Computed values

Formula & Space group & System & Functional & Remark & Mean electron mass [m_e] \\
\hline
Ca4PdO6 & R-3c & -1.2% biaxial strain in the (0001) plane & LAK & - & 1.75 \\
Cu4In3GaO8 & P2/m & at 12 GPa & r2SCAN+D3(BJ) & - & 0.50 \\
Na2CaZrO4 & P1 & - & GGA-PBEsol & doubtful & 1.25 \\
Cd4P6ICl & C2 & -0.8% biaxial strain in the (010) plane & GGA-PBE & - & 0.31 \\